Simulation summary

- c-BN, Ni_B defect, charge 0, spin 3/2, about Td symmetry, nucleus: B with 4 N at 1.55 to 1.56 Å, 5.12 Å from the atom with the most spin, mean of 12 alike: HSE06 (remark: in a test radical the isotropic part was over 25% off the all-electron value) isotropic ¹¹B hyperfine coupling a 0.22 MHz, axial ¹¹B hyperfine coupling b (A∥ = a + 2b) 0.20 MHz